First-principles data

Within PBEsol, AlB3N3As (Cm) is found to have a DOS within ~0.2 eV of EF of 0.176 states/eV per atom.
Within N12-SX, Ag2 La1 Mg1 (Fm-3m, No. 225) is found to have a DOS within ~0.2 eV of EF of 0.776 states/eV per atom and a ⟨vF⟩ of 5.500 10⁵ m/s.